Computed values

Crystal	System	Theory	Remark	log10(k_Eyring/s⁻¹) per bond at 80 °C with 1 mol/L etchant
solution-phase Si-Si bond oxidation of SiH(SiH3)2-SiH3 (Si cluster model, oxidizer: H2O2, solvent: water)	1 extra explicit H2O, 1 M etchant, multistep oxidation	LC-ωPBE-D3(BJ)/SMD//B3LYP-D4	this method missed its lab check; the change with temperature is unreliable	-10.7
Ge–O bond cleavage of the Ge(GeH3)2(OH)–OGeH3 cluster (native GeOx model) by HF in water	associative pathway, 3 additional explicit waters, etchant concentration 1 mol/L	LC-ωPBE-D3(BJ)/SMD//B3LYP-D4	this method missed its lab check; the change with temperature is unreliable	3.7
borosilicate glass B-O scission by H2F3⁻ (aqueous, cluster model B(OH)F-OSi(OH)3)	associative pathway, 3 additional explicit waters, etchant concentration 1 mol/L	r²SCAN-D4/SMD//B3LYP-D4	this method missed its lab check; the change with temperature is unreliable; rough, as its top isn't a saddle	7.0
cleavage of the Si–Ge bond by aqueous HF2⁻ in the Si(GeH3)(OH)2-GeH3 cluster model of SiGe	associative pathway, 4 additional explicit waters, etchant concentration 1 mol/L	r²SCAN-D4/SMD//B3LYP-D4	this method missed its lab check; the change with temperature is unreliable; ωB97M-V's barriers for Ge and SiGe are far above those from measured etch rates	5.8